Calculated properties

According to r²SCAN+rVV10, HfCp(NMe2)3 adsorbed on GaN(0001), with NH2 on three in four of the top Ga atoms and NH3 on the rest (not dissociated, surface concentration 0.95E14 cm-2) (remark: the slab has an unscreened polarization field) has a deformation energy of the surface of 0.01 eV, an adsorbate strain energy (distortion/interaction analysis) of 0.08 eV, an interaction energy of the deformed adsorbate and surface of -0.84 eV and a nonlocal dispersion contribution to the adsorption energy of -0.62 eV. At the r²SCAN+rVV10 level, GaMe3 adsorbed on β-Si3N4(0001) with 6.0 Cl and 6.0 NH per nm² (not dissociated, surface concentration 0.67E14 cm-2) (remark: at best metastable, as a reacted form is lower in r2SCAN+rVV10) shows a net charge of the adsorbed species by Bader partitioning of 0.00 e and an E<sub>vac</sub>(after adsorption) − E<sub>vac</sub>(before adsorption) of 0.02 eV. According to r²SCAN+rVV10, a Cl atom (bonded to Si of the surface) of reacted MoO2Cl2 (split into ClMoO2 (on Si) and Cl (on Si)) on bare Si(100) in the p(2×2) buckled-dimer reconstruction (0.85 nm⁻² coverage) (remark: other products may be lower) has a chlorine–silicon bond distance to the surface of 2.08 angstrom and a perpendicular height above the outermost heavy atom of the adsorbate-free substrate of 1.6 angstrom. According to r²SCAN, the 12 O atoms (those within 4 Å of the defect) at interstitial H (charge -1; as H on metal; nearest metals Ga at 1.6 Å, Ga at 2.0 Å, Ga at 3.1 Å, Ga at 3.6 Å and Ga at 3.6 Å) in Ga<sub>2</sub>O<sub>3</sub> (amorphous) (remark: not checked against measurements; a learned potential made the glass; usually not the lowest form at this charge; without the cell's charged background, about 0.2 eV higher per unit of positive charge) has a mean O 1s ΔBE (initial state, same atoms, defective minus defect-free) of -0.24 eV.